Simulation summary

Within HISS, a W interstitial in baddeleyite-type hafnia (spin state with total moment 1 μB for defect charge +3 and 0 μB for defect charge +2) (remark: the host also self-traps holes; such barriers missed their lab check, and real ones can be far lower) is found to have a Marcus activation energy for hole capture by the defect in charge state +2 of 2.33 eV. Within harmonic transition-state theory on r2SCAN+rVV10//rev-vdW-DF2, SiCl$_2$I* dissociation to SiCl$_2$* and I* on Mo/Si-terminated t-MoSi$_2$(110) (remark: the same calculation in rev-vdW-DF2 missed its lab check on barriers) is found to have a base-10 logarithm of the per-site reverse rate constant in s⁻¹ at 300 °C and unit coverages of 10.7. Within LAK on r2SCAN geometries, a Zn atom (bonded to 5 O; to 6 O without the defect; 2.96 Å from the defect) at an O vacancy with one H 3.3 Å away (charge -1; as H on metal; the missing O was bonded to 2 In and 2 Zn; the metals nearest to the vacant site are In at 1.6 Å, Zn at 1.8 Å, Zn at 2.0 Å, Zn at 2.3 Å and Zn at 3.6 Å) in a-InGaZnO (In:Ga:Zn = 5:1:6) (remark: such values missed their lab check; a learned potential made the glass; it may ionize in a larger cell; metals trap two of the electrons, and in HSE06 such forms are almost never as stable as charge +1) is found to have a nuclear quadrupole coupling constant C_Q of ⁶⁷Zn of 24.3 MHz. A surface N atom (bonded to H and Si, and to O of the adsorbate; 1.2 Å below the adsorbate-free surface's top heavy atom) beside adsorbed atomic O on (0001)-oriented β-Si$_3$N$_4$ with 6.0 F per nm² and 6.0 NH per nm² (at a coverage of 0.67/nm²) was studied in HSE06 ΔSCF on r2SCAN+rVV10 geometries (remark: its lab check passed, but had no case like this; a bond of the surface opens), where its N 1s BE (vs. E$_{vac}$ of the adsorbate-free surface, one-point calibration to experiment) equals 405.07 eV and its ΔE$_B$(N 1s) relative to the substrate line equals 2.28 eV. PtSSe (Se/Pt/S, bottom to top) atop monolayer ZrS$_2$, AbC AcB stacking (stacking written from the bottom layer up, anion sites capitalized, lattice mismatch fully accommodated by strain) was studied in HSE06 on r2SCAN+rVV10 geometries (remark: not checked against measurements), where its calculated energy gap equals 1.0 eV. The band of the Si-O stretch of OH bonded to Hf and Si (mixed with the torsion of OH bonded to Si; 2 modes per cell) at the reacting site before the step Hf-O-H* + ZnEt2 → Hf-O-ZnEt* + C2H6 (earlier: HfCl4 binds at O-H and loses Cl as HCl, then H2O replaces the grafted group's Cl with OH, releasing HCl (three times)) on α-cristobalite SiO2(101) with 4.9 single silanols per nm² (1.6 nm² cell) was studied in DFT (PBEsol) (remark: not checked against measurements), where its IR intensity per cell with the field normal to the surface equals 45 km/mol. Within B2GP-PLYP-D3(BJ)//ωB97X-D3(BJ), gaseous NO3 (name: the neutral radical of the nitrato ligand) (remark: not checked against measurements; this method's vertical and adiabatic electronic energies are in an impossible order, so at least one is poor) is found to have an anion vertical detachment energy of 3.85 eV. Au(C$_2$H$_3$N$_3$)(OH)(aq) + C$_2$H$_2$N$_3$⁻ = Au(C$_2$H$_2$N$_3$)$_2$⁻ + H$_2$O (ligand, in any protonation state: 1,2,4-triazole) was studied in ωB97M-V/SMD//B3LYP-D4 with 12 explicit outer waters plus a DLPNO-CCSD(T) correction found without them (remark: the same calculation in ωB97M-V/SMD missed its lab check; the method's mean absolute error on like measurements is 2.3 log units), where its binding constant expressed as log10 K at 25 °C equals 13.5. An O atom (bonded to 2 In and 2 Ga; 2.80 Å from the defect) at an O vacancy holding one H (charge +1; as H on metal; the missing O was bonded to 2 In and 1 Ga; nearest metals Ga at 1.9 Å, In at 2.3 Å, In at 2.6 Å, In at 3.2 Å and In at 3.4 Å) in amorphous indium gallium oxide with an atomic In:Ga ratio of 2:1 was studied in DFT (r2SCAN) (remark: not checked against measurements; a learned potential made the glass; without the cell's charged background, about 0.2 eV higher per unit of positive charge; with the core hole its sign may differ), where its initial-state O 1s core-level binding energy shift relative to the O average in the defect-free film equals 0.12 eV and its initial-state O 1s core-level shift (CLS) from the same atom's binding energy in the pristine structure equals 0.15 eV. a shorted capacitor of wurtzite Al0.67Sc0.33N (0001) on Al(111) and under Ru(0001) (8 cation planes thick, ordered alloy with zigzag chains of the rarer cation, fcc Al and hcp Ru strained to fit the film, abrupt single-domain model, polarized away from the top interface, at the interface that the polarization points away from) was studied in r2SCAN+rVV10 (remark: not checked against measurements), where its interlayer spacing between the last cation layer of the film and the first electrode layer equals 2.55 Å, its out-of-plane buckling of the electrode's atomic layer adjacent to the film equals 0.23 Å, its Bader charge per unit area of the electrode half nearer the interface equals 1.85 e/nm², its mean Bader charge q$_{Bader}$ of the film's outermost N equals -1.93 e and its max. height of film N above the film's terminating cation layer equals 0.82 Å. Mg on the B site in c-boron nitride (spin state with total moment 1 μB for defect charge 0 and 0 μB for defect charge -1) was studied in DD-r2SCAN + one-dimensional multiphonon theory with HSE06 coupling (remark: from an extrapolated curve; near or past the s-wave limit, so it only shows fast capture; such values missed their lab check badly, and real capture can be far faster), where its hole-capture cross section of the -1 charge state at 300 K, direct multiphonon process equals 1.5e-13 cm². Within DFT (r2SCAN), an In atom (bonded to 4 O and 1 H; to 5 O without the defect; 2.12 Å from the defect) at an O vacancy holding two H (charge +2; as one H on metal and a hydroxyl; the missing O was bonded to 3 In; nearest metals In at 2.1 Å, In at 2.1 Å, In at 2.2 Å, In at 3.0 Å and In at 3.5 Å) in a-InGaZnO (In:Ga:Zn = 4:1:1) (remark: not checked against measurements; a learned potential made the glass; the structure isn't a minimum in HSE06; without the cell's charged background, about 0.2 eV higher per unit of positive charge; with the core hole its sign may differ) is found to have an initial-state In 1s core-level binding energy shift relative to the In average in the defect-free film of 0.48 eV and an initial-state In 1s core-level shift (CLS) from the same atom's binding energy in the pristine structure of 0.62 eV. A neutral Al atom on Si's site in Br-passivated Si(001)-(2×1) (periodic surface cell, 2.36 nm²) was studied in r2SCAN+rVV10, where its d$_{avg}$ of the Al–host bonds with Al in atomic layer 6 equals 2.42 Å, its mean Al–host bond length at a layer-9 site equals 2.42 Å and its average length of the Al–host bonds at a top-layer site lacking its Br equals 2.42 Å. Within G0W0@ωB97X-D3(BJ)//ωB97X-D3(BJ), gaseous Se(vinyl)2 (name: divinylselenium) is found to have a vertical ionization energy from occupied level 1 (counted from the HOMO, degenerate levels as one) of 8.2 eV, a vertical ionization energy from occupied level 2 (counted from the HOMO, degenerate levels as one) of 10.5 eV, a vertical ionization energy from occupied level 3 (counted from the HOMO, degenerate levels as one) of 11.4 eV, a vertical ionization energy from occupied level 4 (counted from the HOMO, degenerate levels as one) of 12.3 eV, a vertical ionization energy from occupied level 5 (counted from the HOMO, degenerate levels as one) of 14.4 eV and a vertical ionization energy from occupied level 6 (counted from the HOMO, degenerate levels as one) of 14.8 eV. C substituting for Si close to the interface between SiO$_2$ and 4H-SiC(11$\bar{2}$0) (mixed C/O coordination (1 C, 3 O), 2.0 Å inside a-SiO$_2$ from interface 2) was studied in hybrid DFT (HSE06) (remark: one site in one model), where its net spin magnetic moment in charge state +1 equals 1 Bohr magnetons, its d(C–O), shortest bond of the C atom, q = +1 equals 1.280 Å, its IAO-based partial atomic charge on C at total charge +1 equals 0.81 e and its largest atomic Hirshfeld spin population, on C, charge state +1 equals 0.59 Bohr magnetons. Within r2SCAN+rVV10//rev-vdW-DF2, Al(N(CH3)2)2Br adsorbed on Al-terminated D023-ZrAl3(110) (remark: the same calculation in rev-vdW-DF2 missed its lab check) is found to have an adsorption energy ΔE$_{ads}$ (exothermic negative) of -3.22 eV and a ΔE$_f$ (vs. Al(s), HBr(g), CH$_4$(g), NH$_3$(g), H$_2$(g)) of -0.58 eV. Within hybrid DFT (HSE06), an O interstitial in rhombohedral bismuth(III) selenide (R$\bar{3}$m) (remark: a lower state may be missing; spin-orbit coupling matters here, and is left out; a charge may not be stable; this method missed its lab check) is found to have a transition level ε(0/2-) measured from the VBM of 0.57 eV and a transition level ε(0/2-) measured down from the CBM of 0.27 eV. Within DFT (r2SCAN), a Zn atom (bonded to 4 O; 3.81 Å from the defect) at interstitial H (charge -1; as H on metal; nearest metals Zn at 1.7 Å, Zn at 1.7 Å, Ga at 2.9 Å, Zn at 3.1 Å and Ga at 3.4 Å) in a-InGaZnO (In:Ga:Zn = 1:3:6) (remark: not checked against measurements; a learned potential made the glass; usually not the lowest form at this charge; without the cell's charged background, about 0.2 eV higher per unit of positive charge; with the core hole its sign may differ) is found to have an initial-state Zn 1s core-level binding energy shift relative to the Zn average in the defect-free film of -0.12 eV and an initial-state Zn 1s core-level shift (CLS) from the same atom's binding energy in the pristine structure of -0.09 eV. Within LAK on r2SCAN geometries, an O atom (bonded to 1 Ga and 3 Zn; 3.01 Å from the defect) at interstitial H (charge -1; as a hydroxyl; nearest metals In at 2.5 Å, Zn at 2.6 Å, In at 2.7 Å, In at 2.7 Å and Zn at 2.8 Å) in a-InGaZnO (In:Ga:Zn = 1:2:1) (remark: such values missed their lab check; a learned potential made the glass; it may ionize in a larger cell; metals trap two of the electrons, and in HSE06 such forms are almost never as stable as charge +1; includes a lasting rearrangement of the glass) is found to have a C_Q(¹⁷O) of 1.99 MHz. the aqueous cleavage of the Mo-N bond of MoO2(OH)-NHMoO2OH (a cluster model of the oxidised surface of a nitride of Mo) by acid hydrolysis with H3O⁺ (3 further explicit waters, etchant at 1 mol/L, hydrolysis) was studied in ωB97M-V/SMD//B3LYP-D4 (remark: this method missed its lab check; the metal has fewer neighbors than in many solids, so may react far more easily than its film; the metal may hold too few waters; ωB97M-V's barriers on metals are below measured ones; forms with a further bridge, which can be much lower, were left out), where its Gibbs free energy barrier at 25 °C (largest rise from the reactants or any preceding minimum) equals 34.6 kJ/mol and its log10 of the per-bond transition state theory rate in s⁻¹ at 25 °C in 1 M etchant equals 6.7. An O atom (bonded to 3 In and 1 Ga; 3.18 Å from the defect) at an O vacancy (charge +2; the missing O was bonded to 3 In; nearest metals In at 2.4 Å, In at 2.6 Å, In at 2.8 Å, In at 2.8 Å and Ga at 2.9 Å) in amorphous indium gallium oxide with an atomic In:Ga ratio of 3:1 was studied in LAK on r2SCAN geometries (remark: such values missed their lab check; a learned potential made the glass), where its C_Q(¹⁷O) equals 3.62 MHz. InN:C (P63mc, [C] = 2.0×10²¹ cm⁻³, 6.25% of In sites) (neutral-dopant supercell, cell held at the pristine r2SCAN lattice, mirror-only site symmetry, spin-orbit coupling omitted) was studied in LAK on r2SCAN geometries (remark: the same calculation in HSE06 missed its lab check; the host is distorted throughout the cell; the mass is rough, as the band is strongly mixed), where its conduction-electron optical mass m$_{opt}$ equals 0.651 m_e and its Drude plasma frequency equals 2.06 eV. Within DFT (r2SCAN), an O atom (bonded to 1 In and 2 Ga; 3.20 Å from the defect) (the lower in shift of 2 such) at an O vacancy (charge 0; the missing O was bonded to 3 Ga; nearest metals Ga at 1.4 Å, Ga at 1.6 Å, Ga at 2.8 Å, Ga at 3.2 Å and Ga at 3.4 Å) in amorphous indium gallium oxide with an atomic In:Ga ratio of 1:5 (remark: not checked against measurements; a learned potential made the glass; with the core hole its sign may differ) is found to have an initial-state O 1s core-level binding energy shift relative to the O average in the defect-free film of -0.17 eV and an initial-state O 1s core-level shift (CLS) from the same atom's binding energy in the pristine structure of 0.07 eV. Within hybrid DFT (HSE06), Pd on Al's site in alpha-Al2O3 (R-3c) (charge 0, spin 1/2, about C1 symmetry, nucleus: O with 3 Al at 1.83 to 1.97 Å and 1 Pd at 1.98 Å, 1.98 Å from the atom with the most spin) is found to have an isotropic ¹⁷O HFCC of -13.3 MHz, an anisotropic ¹⁷O hyperfine coupling constant b (A∥ = a + 2b) of -3.49 MHz, a ¹⁷O quadrupole coupling constant of -4.80 MHz, a η$_{EFG}$ of 0.65, a local spin population from Voronoi analysis of 0.015 electrons and a s-orbital spin population in the atom's PAW sphere of 0.002 electrons.